Compound  Space group  Case  Functional  Remark  Result
amorphous indium gallium oxide with an atomic In:Ga ratio of 1:5  -  O atom (bonded to 1 In and 2 Ga; 2.96 Å from the defect) at interstitial H (charge -1; as H on metal; nearest metals Ga at 1.6 Å, Ga at 2.1 Å, In at 2.9 Å, Ga at 3.0 Å and Ga at 3.0 Å)  r2SCAN  not checked against measurements; a learned potential made the glass; usually not the lowest form at this charge; without the cell's charged background, about 0.2 eV higher per unit of positive charge; with the core hole its sign may differ  initial-state O 1s core-level shift (CLS) from the mean O binding energy in the defect-free film -0.21 eV; ΔEB(O 1s, initial state) with respect to the same site in the defect-free cell 0.06 eV
gas-phase abstraction Ir(cod)Cp + CH3 → Ir(cyclo[CH2CH2CHCHCH2CHCHCH])Cp + CH4  -  cod: 1,5-cyclooctadiene  PW6B95-D3(BJ)//ωB97X-D3(BJ)  the same calculation in ωB97M-V missed its lab check on activation energies  enthalpy of the doublet transition state relative to the separated reactants at 298 K 24.4 kJ mol⁻¹
amorphous In-Ga-Zn oxide (In:Ga:Zn = 1:4:1)  -  metal with a share of the trapped electrons at an O vacancy holding one H (charge -1; with two electrons trapped on metals)  LAK ΔSCF on r2SCAN geometries  not checked against measurements; a learned potential made the glass; without the cell's charged background, about 0.2 eV higher per unit of positive charge; some sites may ionize in a larger cell; some sites include a lasting rearrangement of the glass; most sites are probably less stable than at charge +1  In 3d binding energy minus its mean value in the defect-free film (minimum over 11 In sites) -1.35 eV; Eb(In 3d, highest of 11 In sites) − Eb(In 3d, defect-free film mean) 0.12 eV; In 3d core-level shift (CLS) averaged over the 5 sites with 4 O as bonded neighbours and referenced to the mean In binding energy in the defect-free film -0.33 eV; In 3d core-level shift (CLS) averaged over the 3 sites with 5 O as bonded neighbours and referenced to the mean In binding energy in the defect-free film -0.86 eV; site-averaged Zn 2p CLS (4 Zn sites, site BE minus mean Zn BE in the defect-free film) -0.08 eV; Zn 2p binding energy minus its mean value in the defect-free film (minimum over 4 Zn sites) -0.57 eV
wurtzite AlN  -  complex of a substitutional calcium impurity at the aluminum site and a substitutional scandium impurity at the aluminum site (Ca_Al–Sc_Al), charge -1, atom: Ca with 4 N at 2.20 to 2.24 Å, part of the defect  PBEsol ΔSCF on r2SCAN geometries  such values missed their lab check, which had only other elements  Ca 2p XPS chemical shift vs. Ca on the Al site (q = -1) 0.02 eV
Na interstitial in a-Hf41Si11N48  -  initially placed in the largest voids and relaxed, averaged over sites  r2SCAN  not checked against measurements; a learned potential made the glass  solution energy relative to bulk Na 0.47 eV
single O_ad on clean NiSi(010) (standard Pnma setting, b shorter than a and c)  -  -  RPBE  the same calculation in r2SCAN+rVV10 missed its lab check on barriers; probably depends on the cell's size; the thin slab distorts; the surface is metastable, as it has a lower form  lowest hopping diffusion barrier 0.878 eV; hopping diffusion barrier along the second easiest direction 2.510 eV
ZnO  P63mc  wurtzite phase, under uniaxial tensile stress in the [10-11] direction  r2SCAN  -  true tensile stress at 15% strain 18.8 GPa; true tensile stress at 17.5% strain 21.4 GPa; true tensile stress at 18.8% strain 22.1 GPa; true tensile stress at 20% strain 22.6 GPa; true tensile stress at 20.6% strain 22.3 GPa
hydroxylated (010) surface of β-Ga2O3 with terminal and bridging OH densities of 5.8 and 5.8 nm⁻², respectively  -  reaction O-H* + GaMe2Cl → O-GaMeCl* + CH4 (first ligand exchange), 1.37 nm² surface cell  r2SCAN+rVV10  this method missed its lab check on barriers; a lower path may exist  activation barrier from the adsorbed state 1.28 eV; TS energy vs. separated reactants -0.36 eV; reverse barrier from the adsorbed products 1.34 eV
corundum (Al2O3)  -  complex of a substitutional magnesium impurity at the aluminum site and a substitutional zirconium impurity at the aluminum site (Mg_Al–Zr_Al), defect charge of 0  r2SCAN  such values missed their lab check  oxygen 1s initial-state core-level shift (CLS) in binding energy with respect to the pristine crystal, for the one atom with the lower value among 2 inequivalent types 1.4 Å from the center of the defect -0.11 eV; initial-state chemical shift of the oxygen 1s binding energy, referenced to the perfect lattice, for the atom with the higher value of 2 distinct kinds lying 1.4 Å from the centre of the defect 0.17 eV; initial-state shift in O 1s core-electron binding energy (ΔCEBE) from its perfect-crystal value, for a single atom 2.3 Å from the defect center -0.34 eV; initial-state shift in O 1s core-electron binding energy (ΔCEBE) from its perfect-crystal value, for a single atom 2.4 Å from the defect center 0.26 eV; initial-state shift in O 1s core-electron binding energy (ΔCEBE) from its perfect-crystal value, for a single atom 2.5 Å from the defect center -0.61 eV; initial-state shift in O 1s core-electron binding energy (ΔCEBE) from its perfect-crystal value, for a single atom 2.7 Å from the defect center 0.53 eV
one adsorbed Ni atom on an Mo(100) substrate  -  -  PBEsol  -  distance to the closest Mo atom at the transition state for the easiest surface hop 2.33 angstrom; adatom height at the transition state of the easiest hop, relative to the clean surface's outermost atom 0.81 angstrom; Bader charge at the transition state of the lowest-barrier hop -0.47 e; abs(ms) of the adatom from Hirshfeld partitioning, saddle point of the lowest-barrier hop 0.00 μ_B
an extra Br atom in amorphous TaN  -  in one cell, at the most stable site, with nearby atoms Ta 2.63, Ta 2.70, Ta 2.70, N 2.72, N 2.76, N 2.95, N 2.99, Ta 3.12 Å away, without zero-point energy  PBEsol on rescaled r2SCAN geometries  not checked against measurements; a site's energy may be too low, if the glass itself settled; a most stable site has a host atom moved to another place, and a lower one may have been missed; a learned potential made the glass  solution energy E_sol at the lowest-energy site (per atom, referenced to Br2 gas) -0.70 eV
gas-phase reaction Hf(NH2)2Cl2 + NH3 → Hf(NH2)3Cl + HCl  -  -  ωB97X-D3(BJ)  -  length of the newly formed Hf–N bond in the first product 2.03 angstrom; Mayer bond order between the newly bonded Hf and N atoms in the first product 1.14; net atomic charge of Hf in the first product by Hirshfeld partitioning 0.75 e; r(H–Cl) for the bond formed in the second product 1.28 angstrom; Mayer's bond order for the new hydrogen-chlorine bond in the second-listed product 0.99